Computed values

| compound | space group | system | theory | remark | result | measured |
|---|---|---|---|---|---|---|
| O3-NaScO2 | R-3m | +3% biaxial strain in the (0001) plane | GW (G0W0@PBEsol) | - | theoretical smallest direct gap 6.592 eV | - |
| Hf2Si3C5 | R3m | +3% biaxial strain in the (0001) plane, other dimensions held | DFT-PBE | - | electron effective mass 0.74 electron masses | - |
| Ba$_2$ZrTiO$_6$ | #225 | - | DFT-PBEsol | - | static dielectric constant 108 | - |
| CuPt-ordered In$_{0.5}$Al$_{0.5}$P | #160 | - | PW91 | - | hole mass (harmonic mean over directions) 0.271 m_e | - |
| ordered Ga$_{0.75}$Al$_{0.25}$P | #38 | +2% biaxial strain parallel to (001) | r2SCAN+D3(BJ) | - | theoretical band gap 1.6 eV | - |
| K$_2$NiAs$_2$ | #63 | +2.4% biaxial strain parallel to (100) | DFT (LDA) | doubtful: the gap is so narrow that the bands may be inverted | hole mass (harmonic mean over directions) 1.931 m_e | - |
| tungstic oxide | #63 | +1.2% uniaxial strain parallel to [001] | PBE0@PBE | - | theoretical band gap 3.5 eV | unstrained WO3 (monoclinic, P21/c): band gap 2.8 eV |
| ScTaO4 | P-4m2 | at 2 GPa | DFT (LDA) | - | change in volume -0.917 % | - |
| ordered GaSe$_{0.75}$S$_{0.25}$ | #156 | - | DFT (LDA) | - | theoretical smallest direct gap 0.789 eV | - |
| ordered Hf$_{0.25}$Ti$_{0.75}$O$_2$ | #8 | +2.4% biaxial strain parallel to (010) | GFN1-xTB (tight binding) | - | energy relative to the unstrained cell 6.988 meV/atom; mean in-plane stress, positive in tension 3.791 GPa | - |
| PbCdSeTe | #160 | - | rVV10 | - | elastic constant C33 27.92 GPa; elastic constant C44 1.39 GPa | - |
| AgCu$_3$Se$_2$ | #166 | - | DFT (r2SCAN) | - | formation energy -0.1 eV per atom | - |
| Li$_3$AgH$_4$ | #166 | - | SevenNet-l3i5+D3(BJ) (machine-learned potential) | - | volume 9 Å³ per atom | - |
| MnNi$_2$Sb | #131 | - | DFT-PBE | not the ground state; doubtful: it includes the strain energy of another functional's geometry | energy relative to the Fm-3m order 136.8 meV/atom | - |
| Bi$_2$SbGaTe$_6$ | #8 | -0.75% biaxial strain parallel to (100) | rev-vdW-DF2 | doubtful | density of states within about 0.2 eV of the Fermi level 0.169 states/eV per atom | - |
| Al$_4$PN$_3$ | #215 | in the Ga$_4$PN$_3$ lattice | DFT-PBE | - | lowest optical phonon at the zone centre (negative if imaginary) 235.4 cm⁻¹ | - |